TaTmSr2O6 (001) in P21/c, top layer O, then 2 Sr, from the bulk band edges; r2SCAN (remark: 4f levels left out); ionization potential 4.52 eV
Hf3SiO8 in I-42m, interstitial Hf; r²SCAN with HSE06 band edges (remark: further charges may be stable); unpaired electrons (charge +4) 0.00; unpaired electrons (charge +2) 0.00; unpaired electrons (charge +1) 1; unpaired electrons (charge 0) 0.00